Calculated properties

Calculations on oxygen vacancy near the a-HfO$_2$/a-SiO$_2$ interface (at a depth of 3.1 Å in amorphous SiO$_2$ from interface 1, 2-fold coordinated by Si) with HSE06 (remark: one site in one model; this method missed its lab check) yield an effective Hubbard correlation energy U of the defect at charge +1 of -0.89 eV, an effective Hubbard correlation energy U of the defect at charge 0 of 2.67 eV and an effective Hubbard correlation energy U of the defect at charge -1 of 0.51 eV.